Calculated properties

HfZrN$_2$ (P4/mmm, no. 123), (001) in-plane biaxial strain of +1% | GGA-PBE | volume 12.1 Å3/atom
In$_2$GaTe$_2$Se (Immm, no. 71), pressurized to 3 GPa | r2SCAN meta-GGA | volume 25.7 Å3/atom
Cu$_3$Al (P4/mmm, no. 123), -3% strain applied along the [001] axis | GGA-PBE | volume 12.6 Å3/atom
In5P3As2 (R3m), -2.4% biaxial strain in the (0001) plane | GGA-PBEsol | relative change in the (0001) interplanar spacing 1.508 %
ZnMnSSe (R3m, no. 160) | PET-OMat-S (machine-learned potential) (remark: not the ground state) | elastic stiffness constant C$_{44}$ 21.50 GPa | Hill-averaged Poisson ratio 0.345 | longitudinal wave speed c$_L$ in a polycrystal 4.379 km/s | transverse elastic wave velocity in the polycrystal 2.128 km/s | elastic Debye temperature θ$_D$ 269.6 K
Mg3ZnSe4 (P-43m) | GGA-PBE | electron effective mass m* 0.17 m_0
CoPdNi (P3m1, no. 156) | r2SCAN meta-GGA | D(E) averaged from about 0.2 eV below to about 0.2 eV above E$_F$ 1.057 states/eV per atom | mean Fermi speed 3.352 10⁵ m/s | spin polarization ratio near the Fermi energy -72.25 % | maximum local spin moment 2.075 Bohr magnetons
Si3Ge5 (P-43m), +1% biaxial strain in the (001) plane, other dimensions held | CHGNet 0.3.0 (machine-learned potential) | strain energy 1.456 meV/atom | direction-averaged in-plane stress σ$_{ip}$ (positive for tension) 1.086 GPa
SnSiC$_2$ (P$\bar{4}$m2, no. 115), +2.4% biaxial strain parallel to (001), zero out-of-plane strain | GW (G₀W₀@PBE) | computed smallest valence-to-conduction band gap at the same k-point 2.432 eV
NiAs-type NiBi (P63/mmc), +1% uniaxial strain along [0001] | GGA-PBEsol | frequency of the lowest Γ-point optical mode (negative values denote imaginary frequencies) 96.62 cm^-1
nickelous chloride, nanosheet | r2SCAN meta-GGA | net magnetization 0.67 μ_B/atom
CaPbF$_4$ (R$\bar{3}$m, no. 166), (0001) in-plane biaxial strain of +2% | WC | volume 15.4 Å3/atom